Within rev-vdW-DF2, CH3CH2O adsorbed on ethylbenzene-precovered Mo(110) (1.7 PhEt/nm²) (1.75 nm² cell, PhEt: ethylbenzene) (remark: the search may have missed a lower arrangement of the layer) is found to have a nearest surface Mo distance from adsorbate O of 2.14 angstrom, an internal C-H bond length of the adsorbate of 1.10 angstrom, an internal C-C bond length of the adsorbate of 1.51 angstrom and an internal C-O bond length of the adsorbate of 1.45 angstrom.

An O atom (bonded to 2 Ga and 1 Zn; 3.27 Å from the defect) at an O vacancy (charge 0; the missing O was bonded to 2 Ga and 1 Zn; nearest metals Ga at 1.5 Å, Ga at 1.6 Å, Zn at 2.4 Å, Zn at 3.1 Å and Ga at 3.2 Å) in amorphous gallium zinc oxide with an atomic Ga:Zn ratio of 2:1 was studied in r2SCAN (remark: such values missed their lab check; a learned potential made the glass), where its ¹⁷O quadrupolar coupling constant C_Q equals 4.92 MHz and its EFG asymmetry parameter η equals 0.04.

Fe_Ga–Be_Ga in monoclinic gallium sesquioxide (lowest-energy configuration for each charge state) was studied in HSE06 (remark: the supercell may bias an open shell's anisotropy; not checked against measurements), where its hydrostatic strain-induced shift in formation energy for charge state q = +1 at ΔV/V = -1.5%, with E_F at the valence band maximum equals -150 meV, its hydrostatic strain-induced shift in formation energy for charge state q = +1 at ΔV/V = +1.5%, with E_F at the valence band maximum equals 138 meV, its E_form(ε_biax = -2%) − E_form(ε_biax = 0), (001) plane, q = +1, E_F = E_V equals -507 meV, its E_form(ε_biax = +2%) − E_form(ε_biax = 0), (001) plane, q = +1, E_F = E_V equals 568 meV, its formation energy change ΔE_form at the VBM for defect charge +1 (uniaxial stress ∥ [100], -1% strain) equals -66 meV and its formation energy change ΔE_form at the VBM for defect charge +1 (uniaxial stress ∥ [100], +1% strain) equals 66 meV.

A free-standing 3.11 nm thick (111) film of iridium [Fm-3m] (14 layers of atoms, upper face decorated with ordered fluorine adatoms at an areal density of 7.8 nm⁻²) was studied in PBEsol on rescaled r2SCAN geometries, where its DOS(E_F) normalised by the number of atoms in the conductor equals 1.00 states/(eV atom).

Within r2SCAN, an O atom (bonded to 2 In and 2 Zn; 3.94 Å from the defect) (the higher in coupling of 2 such) at an O vacancy holding two H (charge +2; as one H on metal and a hydroxyl; the missing O was bonded to 2 In and 2 Zn; nearest metals In at 2.1 Å, Zn at 2.1 Å, Zn at 2.4 Å, In at 2.8 Å and Zn at 3.0 Å) in amorphous indium zinc oxide with an atomic In:Zn ratio of 1:2 (remark: such values missed their lab check; a learned potential made the glass) is found to have a ¹⁷O quadrupolar coupling constant C_Q of 1.66 MHz and an EFG asymmetry parameter η of 0.80.

near-interface N_O in an a-HfO2/a-InGa3Zn2O8 stack (site with 2 Ga and 1 In neighbors in amorphous InGa3Zn2O8, 6.4 Å away from interface 1) was studied in TASK (remark: one site in one model; the same calculation in HSE06 missed its lab check), where its effective correlation energy U for defect charge q = 0 equals 0.54 eV.

the dissociation of adsorbed CH3CH2I into adsorbed C2H5 and I on F-precovered Rh(111) (9.9 F atoms per nm²) (A = 1.01 nm²) was studied in harmonic transition-state theory on RPBE//rev-vdW-DF2 (remark: any barrier to entering the layer is left out), where its decadic logarithm of the reactive sticking coefficient at 300 °C in the absence of blocking by the layer equals -5.2.

A surface Hf atom (bonded to 6 O, and to C of the adsorbate; 1.2 Å below the adsorbate-free surface's top heavy atom) beside intact adsorbed CO on clean m-HfO2(001) (0.95 nm⁻² coverage) was studied in r2SCAN ΔSCF on r2SCAN+rVV10 geometries (remark: its lab check passed, but had no case like this; the surface is metastable, as it has a lower form; a bond of the surface opens; less sure for a transition metal in a compound), where its hafnium 4f7/2 core-electron binding energy shift (ΔCEBE) from the same level in the substrate equals -0.25 eV, its initial-state term of ΔE_B(Hf 4f7/2) relative to the substrate line equals -0.37 eV and its final-state term of ΔE_B(Hf 4f7/2) relative to the substrate peak equals 0.12 eV.

Within CCSD(T)//ωB97X-D3(BJ), the gas-phase dissociation PGMEA → CH3OCH2CH(CH3)OCO + CH3 (parent molecule: 1-methoxy-2-propyl acetate) (remark: not checked against measurements) is found to have a ΔE_diss(0 K) of 3.99 eV.

C_i near the SiO2/4H-SiC interface, polar (0001) and (000-1) faces (2.1 Å into the amorphous SiO2 from interface 1, the Si face, (0001), of 4H-SiC against SiO2, bonded to 1 O at charge +2, bonded to 1 H + 1 O + 1 Si at charge -1) was studied in HISS (remark: one site in one model; shallow levels aren't counted; its rebonding leaves an atom further out short of a bond; the defect moves or rebonds away from this site; its depth differs with its charge), where its stable charge state for E_F at the 4H-SiC conduction band minimum equals 0.00 e.

Within HSE06-D3(BJ)//r2SCAN+rVV10, the reaction H2O(g) → OH* + H* (dissociative adsorption; OH goes to the In atom and H to the As atom) at two bonded surface atoms (bare In and bare As) on clean InAs(110) (1.57 nm² cell) (remark: r2SCAN+rVV10 missed its lab check on barriers) is found to have an activation barrier relative to the adsorbed state of 1.70 eV, an energy of the transition state above the separated reactants of 0.88 eV and a ΔE‡_rev of 0.58 eV.

An O atom (bonded to 3 In and 1 Zn; 3.23 Å from the defect) at an O vacancy (charge +2; the missing O was bonded to 1 In and 2 Ga; nearest metals Ga at 1.9 Å, In at 2.0 Å, Ga at 2.2 Å, In at 2.9 Å and Ga at 3.6 Å) in non-crystalline In–Ga–Zn oxide with [In]:[Ga]:[Zn] = 2:3:1 was studied in r2SCAN (remark: such values missed their lab check; a learned potential made the glass; includes a lasting rearrangement of the glass; the sign means little, as η is near 1), where its ¹⁷O quadrupolar coupling constant C_Q equals 1.50 MHz and its EFG asymmetry parameter η equals 0.92.

An Al atom (bonded to 5 O at 1.83 to 1.95 Å and 1 F at 2.10 Å; bonded to the added F; 2.3 Å into the amorphous Al2O3 from the interface) at a Ga dangling bond (backed by two As and one O) with added F (charge 0; at the interface) in a stack of Al2O3-covered, cation-terminated In0.5Ga0.5As(001) was studied in r2SCAN ΔSCF on HSE06 geometries (remark: atoms' shifts narrowly missed their lab check; one small model of the interface; the alloy is an ordered stand-in; the frozen core made Al's shifts 12% off in test molecules), where its Al 2p core-level shift (CLS) referenced to the same atom in the defect-free cell equals 0.03 eV.

diffusion of the pair of substitutional P and a vacancy on Si sites along the (131) twin boundary in C54 TiSi2 (with a the shortest axis and c the longest) was studied in RPBE (remark: not checked against measurements), where its activation energy for migration along [10-1] equals 1.68 eV, its in-plane diffusion barrier normal to [10-1] equals 1.68 eV, its lowest-direction migration energy relative to bulk equals 1.08 eV and its migration barrier in the easiest direction minus the bulk's, plus the segregation energy equals -0.17 eV.

Within PBEsol, the band of the antisymmetric Al-O stretch of OH bonded to two Al (mixed with the bend of OH bonded to two Al; one mode per cell) at the reacting site before the step O-H* + (O)2HfCl2* → (O)3HfCl* + HCl (earlier: HfCl4 binds at O-H and loses Cl as HCl, then the grafted group loses Cl as HCl to another O-H) on hydroxylated α-Al2O3(0001), with 15.3 bridging OH per nm² (1.4 nm² cell) is found to have a bond length averaged over the stretching bonds of 1.846 angstrom.

Within harmonic transition-state theory on r2SCAN+rVV10//rev-vdW-DF2, CHOH* → COH* + H* on Al/Cu-terminated θ-CuAl2(101) (remark: the same calculation in rev-vdW-DF2 missed its lab check on barriers) is found to have a log10 of the forward rate coefficient in s⁻¹ at 200 °C of 0.2, a log10 of the forward rate coefficient in s⁻¹ at 300 °C of 2.6, a log10 of the forward rate coefficient in s⁻¹ at 400 °C of 4.3 and a 300 °C reverse rate constant per site at unit coverages, log10(k/s⁻¹) of 5.5.

Within r2SCAN+rVV10//rev-vdW-DF2, Ru(CH3)F4* → RuF4* + CH3* on Al/Ru-terminated RuAl(110) (remark: the same calculation in rev-vdW-DF2 missed its lab check; the barrier may be far too high, as the top wasn't joined to the reactant; no saddle, as the path falls straight to the products; the slab's lower magnetic state isn't used) is found to have a ΔE_max of the proposed path vs. adsorbed reactant of 0.39 eV.

The reaction SiCl2(g) + CH3* → CH2(SiHCl2)* (insertion in a surface bond) at a surface Si atom on otherwise H-covered 4H-SiC(11-20) (a neighbouring C bears H, 1.07 nm² cell) was studied in rev-vdW-DF2//r2SCAN+rVV10 (remark: not checked against measurements; a higher saddle may lie on the way), where its energy barrier relative to the adsorbed reactants equals 2.13 eV, its ΔE_TS (vs. separated reactants) equals 1.46 eV, its barrier ΔE‡ to the back reaction equals 3.05 eV and its overall reaction barrier, taken as the largest uphill energy difference from any earlier to any later state equals 2.13 eV.

OOH adsorbed on a Ru(0001) slab already carrying 3.1 Me-amd per nm² (1.59 nm² cell, Me-amd: N,N'-dimethylacetamidinate) was studied in RPBE//rev-vdW-DF2 (remark: the same calculation in rev-vdW-DF2 missed its lab check on clean surfaces; an adsorbed state may be short-lived), where its formation energy relative to H2O(g) and H2(g) equals 3.92 eV.

The band of the bend of OH bonded to Ga (the lower in wavenumber of 2 such; one mode per cell) at the reacting site before the step O-H* + HfCl4 → O-HfCl3* + HCl on amorphous InGaZnO4 surface with 6.9 OH groups per nm² (simulation cell of 1.2 nm²) was studied in PBEsol (remark: such values missed their lab check in r2SCAN+rVV10; one small patch, and a learned potential made the glass), where its harm. freq. equals 813 cm⁻¹.

the gas-phase silylation WBr5 + SiHCl3 → W(SiCl3)Br4 + HBr was studied in transition-state theory with Eckart tunneling on r2SCAN-D4//ωB97X-D3(BJ) (remark: not checked against measurements; strong spin-orbit coupling is left out), where its log10 rate constant (cm3 molecule-1 s-1, 100 °C, high-P limit) equals -31.1, its log10 rate constant (cm3 molecule-1 s-1, 200 °C, high-P limit) equals -27.8, its log10 rate constant (cm3 molecule-1 s-1, 300 °C, high-P limit) equals -25.6 and its log10 rate constant (cm3 molecule-1 s-1, 400 °C, high-P limit) equals -24.1.

Within HSE06-D3(BJ), the band of the antisymmetric N-H stretch of weakly hydrogen-bonded NH2 bonded to Si (2 modes per cell) at the reacting site after the step N-H* + HfCl4 → N-HfCl3* + HCl on alpha-cristobalite SiO2 (101) surface carrying 4.9 × 10¹⁴ NH2/cm² (simulation cell of 1.6 nm²) (remark: not checked against measurements; one of several forms of this termination; the product may have lower forms) is found to have an I_IR per cell (E ⊥ surface) of 11 km/mol.

A Nb_Ga center in 3C-gallium monophosphide (charge +1, spin 1/2, about D2d symmetry, nucleus: P with 4 Ga at 2.35 to 2.36 Å, 5.96 Å from the atom with the most spin, mean of 8 alike) was studied in PBEsol on HSE06 geometries, where its net unpaired spin inside the atomic Voronoi polyhedron equals 0.004 electrons.

A Co_Ti center in tetragonal strontium titanium trioxide (charge 0, spin 1/2, about C1 symmetry, nucleus: Co with 6 O at 1.82 to 1.95 Å, part of the defect and with the most spin) was studied in HSE06 (remark: not checked against measurements; some of the distortion may be the host's own), where its ⁵⁹Co nuclear quadrupole coupling constant equals -163 MHz and its EFG asymmetry parameter η equals 0.06.

Within HSE06-D3(BJ)//r2SCAN+rVV10 with a ωB97M-V cluster correction, the etch step (*N)2(*NH)HfF + HF(g) → (*N)2HfF2···*NH2 (HF adding across the Hf-N back bond (to *NH); Hf in place of the reacting Si atom; the site also has a dative bond to *NH) on β-Si3N4(0001) with 6.0 NH2 and 6.0 NH per nm² (1.50 nm² cell) (remark: not checked against measurements) is found to have a reactant adsorption energy (negative if bound) of -0.67 eV and an energy change on forming the product from the separated reactants of -1.65 eV.

Within r2SCAN+rVV10, Na/Ta co-doped SrTiO3 perovskite (2 Na replacing Sr and 2 Ta replacing Ti per 8 f.u.) (space group Cm, single quasi-random configuration, relaxed stress-free cell) (remark: not checked against measurements) is found to have a fractional contribution of oxygen to the valence band edge of 0.98, a relative contribution of Ti orbitals to the CB edge of 0.80, a relative contribution of Ta orbitals to the CB edge of 0.12 and a relative contribution of O orbitals to the CB edge of 0.06.

CH3F adsorbed on η2-CuAl(001) terminated by Al and Cu (axes b < c < a) was studied in r2SCAN+rVV10//rev-vdW-DF2 (remark: the same calculation in rev-vdW-DF2 missed its lab check), where its adsorption energy (negative values indicate binding) equals -0.47 eV and its formation energy taking CH4(g), HF(g) and H2(g) as reference states equals 0.74 eV.

An In atom (neighbours O at 2.02, 2.05, 2.09 and 2.12 Å; nearest metal Zn at 3.06 Å; 2.63 Å from the defect) at an O vacancy (charge +2; the missing O was bonded to 1 In, 1 Ga and 2 Zn; nearest metals Zn at 2.6 Å, In at 2.6 Å, Ga at 2.7 Å, Zn at 2.8 Å and Ga at 3.2 Å) in non-crystalline In–Ga–Zn oxide with [In]:[Ga]:[Zn] = 1:1:4 was studied in LAK on r2SCAN geometries (remark: such values missed their lab check, which had only other elements; a learned potential made the glass), where its ¹¹⁵In nuclear quadrupole coupling constant (C_Q) equals 268 MHz and its EFG asymmetry parameter η equals 0.37.

Randomly placed Cl atoms on W sites in wolfram [Im-3m] (6.0 for every 100 atomic sites of the perfect crystal) was studied in PBEsol (remark: many defects may have changed form on relaxing), where its typical nearest-neighbor distance d(Cl–Cl) equals 3.15 angstrom, its typical nearest-neighbor distance from Cl to W equals 2.41 angstrom and its typical nearest-neighbor distance d(W–W) equals 2.69 angstrom.

Within r2SCAN, a Se_i center in cubic zinc monoselenide (lowest-energy configuration for each charge state) (remark: not checked against measurements) is found to have a relaxation volume for q = +1, E_F at the VBM of 33.0 Å3, a relaxation volume ΔV_rel of the +1 charge state, Fermi energy at the conduction band edge of 43.6 Å3, a lower bound over defect orientations of the formation energy change per unit tensile biaxial strain in the (001) plane, charge +1, Fermi level at VBM of -167 meV/%, a (dE_f/dε_∥)_max over orientations, (001) biaxial strain, tension positive, q = +1, E_F = E_VBM of -72 meV/%, a lowest slope of formation energy vs. tensile strain among defect orientations, uniaxial stress along [110], charge +1, Fermi level at the valence band maximum of -93 meV/% and a formation energy change per unit tensile strain under [110] uniaxial stress, highest value over orientations, q = +1, E_F at the valence band maximum of -29 meV/%.

Within PBE0-D3(BJ) on r2SCAN+rVV10 geometries, the reaction Si-N + CH3OH → Si-OCH3 + H-N of one molecule with one Si-N bond in amorphous Si2N2O (at one 1.74 Å bond picked for a low product, with the attacked Si bonded to 1 O and 3 N, and the leaving N to 3 Si at angles of 115° and 121° to the bond) (remark: a learned potential made the glass) is found to have a calculated electronic gap of the cell at k = 0 before the gas molecule enters of 4.96 eV and a calculated HOMO–LUMO gap of the reactant-complex cell at Γ of 5.03 eV.

the reaction CHNH* → CH* + NH* on Al/Ni-terminated NiAl(110) precovered with 5.3 Al(CH3) per nm² (0.94 nm² cell) was studied in harmonic transition-state theory on rev-vdW-DF2 (remark: this method missed its lab check on clean surfaces' barriers; an adsorbed state may be short-lived), where its 300 °C reverse rate constant per site at unit coverages, log10(k/s⁻¹) equals 1.6.